Computed values

C2N3VZr4 (space group No. 44), Vac_Zr[0] defect (site 3 of 4), 30-atom supercell, elemental reference states; vdW-DF2 (remark: doubtful: it includes the strain energy of another functional's geometry); formation energy 2.60 eV
As2Ga7P3Sb2 (space group No. 8), V_P[0] defect (site 2 of 3), 42-atom supercell, elemental reference states; GGA-PBEsol (remark: doubtful: it relaxed to a cell whose proportions differ from the given one's by over 8%); formation energy 1.91 eV
BaTeSe2 (space group C2/c), neutral Ba vacancy, 32-atom cell, from the pure elements; GGA-PBEsol; formation energy 5.35 eV
K2SrCd2O4 (space group C2/m), neutral Sr-on-Cd antisite, 27-atom cell, from the pure elements; GGA-PBEsol; formation energy -2.31 eV
Ga6N5Sb (space group No. 6), Cu_i[0] defect, 24-atom supercell, elemental reference states; GGA-PBEsol; formation energy 2.47 eV
NbRh5Si (space group No. 123), N_i[0] defect, 28-atom supercell, elemental reference states; GGA-PBEsol; formation energy 0.27 eV
Re3S4SnTe4 (space group No. 160), V_S[0] defect (next to 2 Re), 24-atom supercell, elemental reference states; r²SCAN; formation energy 2.77 eV
GeSi4Sn3 (space group No. 35), V_Si[0] defect (next to 1 Ge, 2 Si and 1 Sn), 32-atom supercell, elemental reference states; rev-vdW-DF2 (remark: doubtful: it includes the strain energy of another functional's geometry); formation energy 0.70 eV
B2GeLa3Rh9 (space group No. 164), V_Rh[0] defect (10-fold site), 30-atom supercell, elemental reference states; PET-OMAD-S (machine-learned potential); formation energy -0.07 eV
Pt5SSe9 (space group No. 156), V_Se[0] defect (site 9 of 9), 60-atom supercell, elemental reference states; rVV10; formation energy 1.74 eV
CaHfO3 (space group No. 74), V_Hf[0] defect, 30-atom supercell, elemental reference states; vdW-DF (remark: doubtful: it includes the strain energy of another functional's geometry); formation energy 16.77 eV
Cr2GaSe4 (space group Fd-3m), neutral Ga-on-Se antisite, 28-atom cell, from the pure elements; SevenNet-l3i5 (machine-learned potential); formation energy 1.77 eV
Hf2Zn3In (space group Fmmm), neutral In-on-Hf antisite (next to 2 Hf, 2 In and 10 Zn), 36-atom cell, from the pure elements; r2SCAN+rVV10+SOC (remark: doubtful: it includes the strain energy of another functional's geometry); formation energy 1.28 eV
NiPtRhW (space group No. 119), Ni_W[0] defect, 32-atom supercell, elemental reference states; PET-OMat-S (machine-learned potential); formation energy 0.77 eV
FeP2Ru (space group No. 26), N_i[0] defect, 32-atom supercell, elemental reference states; MACE-MPA-0 (machine-learned potential); formation energy 2.01 eV
MgZn3SSe3 (space group Cm), neutral Mg-on-Zn antisite (site 1 of 3), 32-atom cell, from the pure elements; optB88-vdW (remark: doubtful: it includes the strain energy of another functional's geometry); formation energy -1.24 eV